Simulation summary

With r²SCAN, we obtain for magnesium incorporated on the hafnium sublattice next to magnesium incorporated on the hafnium sublattice in HfZrO₄ (Pc) (modeled as an ordered alloy) (remark: Mg_Hf–Mg_Hf(-4) can rearrange into a lower defect; Mg_Hf–Mg_Hf(-4) may not be converged) a binding energy E_b (positive means attraction) for Mg(Hf)′′ + Mg(Hf)′′ ⇌ (Mg(Hf)-Mg(Hf))′′′′ of -0.57 eV.
Calculations on the (112̄0) facet of EuCo₂Al₉ (P6/mmm) (a half layer of Al termination above 2 Al and EuCo₂Al₃) with r²SCAN yield a surface energy of 1.52 J m⁻².